First-principles data

| Crystal | Space group | System | Method | Remark | Result |
|---|---|---|---|---|---|
| tetragonal MoRh4Pt4 | I4/mmm | neutral vacant Pt site, 27-atom supercell | HSE06 hybrid DFT | - | DOS near E_F (about ±0.4 eV) 0.629 states/eV per atom |
| monoclinic Ca4MnHgO6 | C2/m | - | MACE-MPA-0 (machine-learned potential) | doubtful: the cell and its end members may not have kept one structure | mixing enthalpy with respect to Immm Ca2HgO3 and Immm Ca2MnO3 -0.277 meV per atom |
| orthorhombic Al4CO4 | Cmc21 | substitutional Ni impurity at the Al site (site 2 of 3), 1 out of 24 | r2SCAN meta-GGA | - | calculated gap between the highest occupied and lowest unoccupied levels 1.413 eV |
| Hf3CuGa3 | C2/m | Ta substituting for Hf (9-fold site), 16.7% Ta | WC | - | DOS near E_F (about ±0.4 eV) 0.556 states/eV per atom |
| tetragonal Mg5IrPd4 | P4/mmm | substitutional Ni impurity at the Ir site, 1 out of 4 | HSE06 hybrid DFT | - | substitution energy 0.4 eV |
| orthorhombic YCuO3 (010) | Pbcm | thickness t = 18.2 Å | SCAN+rVV10 | doubtful: it includes the strain energy of another functional's geometry | surface energy 1.4 J/m² |
| Co4Ni | - | (110) thin film, ≈8-Å-thick layer, film plane {210} in the underlying cubic frame, outermost Co exchanged for Ru | GGA-PBEsol | - | workfunction 4.4 eV |
| tetragonal TiCuGeSi | P4/nmm | - | DFT-LDA | - | DOS near E_F (about ±0.2 eV) 0.513 states/eV per atom |
| trigonal MgHg2Zn5S8 | P3m1 | substitutional Sb impurity at the Zn site (site 4 of 5), 1 out of 15 | GGA-PBEsol | - | substitution energy 2.9 eV |
| In4BSb5 | Cm | neutral O interstitial, 30-atom cell, from the pure elements | DFT-LDA | doubtful: it includes the strain energy of another functional's geometry | E_form -3.4 eV |
| orthorhombic YNbN2O | Pmc21 | - | HISS | doubtful | reciprocal of the direction-averaged inverse hole effective mass 0.881 m0 |
| BaAl2Sn2 | I4/mmm | neutral Ba vacancy, 25-atom cell | DFT-LDA | - | DOS near E_F (about ±0.4 eV) 0.403 states/eV per atom |
| tetragonal Cs2TlCl5 (100) | I4mm | thickness t = 19.3 Å | DFT-LDA | - | electron affinity (EA) 4.8 eV |
| hexagonal CsMo3S3 | P63/m | - | HSE06 hybrid DFT | doubtful: the run may have ended in a false, metastable or unconverged electronic or spin state | calculated maximum gap around the Fermi energy 0.256 eV; calculated gap between the highest occupied and lowest unoccupied levels 0.256 eV |
| monoclinic YScGe4 | P2/c | - | HISS | doubtful: it includes the strain energy of another functional's geometry | mixing enthalpy with respect to I41/amd YGe2 and I41/amd ScGe2 19.33 meV per atom |
| hexagonal Y3PtZn3Si2 (10-10) | P-62m | thickness t = 17.6 Å | DFT-LDA | - | workfunction 3.3 eV |
| C | Fd-3m | Ni substituting for C, 1 in 54 | PBEsol+SOC | doubtful: the moment doesn't fit the electron count, so bands are partly filled on this k-mesh | net spin magnetisation per cell 0.814 Bohr magnetons; largest local spin magnetic moment μ_spin 0.340 Bohr magnetons; largest orbital moment magnitude on any atom 0.010 Bohr magnetons |
| orthorhombic YCo2Ge2 | Cmme | substitutional Al impurity at the Co site (5-fold site), 1 out of 12 | HISS | - | DOS near E_F (about ±0.4 eV) 0.347 states/eV per atom |
| orthorhombic Zr2Ta6Rh | Immm | - | GGA-PBEsol | - | volume 18 Å³ per atom |
| L12 TiAl3 | Pm-3m | Ir substituting for Ti, 11.1% Ir | optB88-vdW | - | DOS near E_F (about ±0.4 eV) 0.497 states/eV per atom |
| tiemannite (HgSe) | - | substitutional Sc impurity at the Hg site, 1 out of 16 | MACE-MPA-0 (machine-learned potential) | - | substitution energy -2.5 eV |
| tetragonal Pd7GaAs2 | I4/mmm | - | MACE-MPA-0 (machine-learned potential) | - | volume 16 Å³ per atom |
| hexagonal AlB2 (10-11) | P6/mmm | thickness t = 10.2 Å | SCAN+rVV10 | - | DOS near E_F (about ±0.2 eV) 0.087 states/eV per atom |
| tetragonal Hf5N4 (100) | I4/m | thickness t = 10.6 Å | r2SCAN+SOC | - | DOS near E_F (about ±0.2 eV) 0.466 states/eV per atom |
| ScMnGe | P4/nmm | - | DFT-LDA | - | DOS near E_F (about ±0.4 eV) 0.874 states/eV per atom; electron spin polarization in an energy window around E_F -4.76 %; largest local spin magnetic moment μ_spin 1.945 Bohr magnetons |
| monoclinic ScPd6Ga2 (100) | C2/m | thickness t = 7.6 Å | vdW-DF-cx | - | DOS near E_F (about ±0.2 eV) 0.503 states/eV per atom |
| GeSiCSn | Pmm2 | (100) surface, 16.2 Å film | r2SCAN meta-GGA | - | average nearest-neighbor distance 2.181 angstrom; z_max − z_min of the slab's atomic positions 15.63 angstrom; minimum distance between any two atoms 1.871 angstrom |
| orthorhombic Ag3In (100) | Pmmn | thickness t = 7.1 Å | GGA-PBEsol | - | surface energy 0.9 J/m² |
| Y3IrPd2Al3 | P31m | - | DFT-LDA | - | DOS near E_F (about ±0.4 eV) 0.705 states/eV per atom |
| tetragonal Sr2PdGa10 (101) | I4/mmm | thickness t = 8.6 Å | r2SCAN meta-GGA | - | average nearest-neighbor distance 2.684 angstrom; z_max − z_min of the slab's atomic positions 7.987 angstrom; minimum distance between any two atoms 2.512 angstrom |
| Zr2AuAl2 | P4/mbm | (100) surface, 9.8 Å film | r2SCAN+SOC | doubtful: it includes the strain energy of another functional's geometry | surface energy 1.9 J/m² |
| orthorhombic Ba4TeSeH4 | Cmmm | - | GLLB-SC | - | calculated band-gap energy 3.9 eV |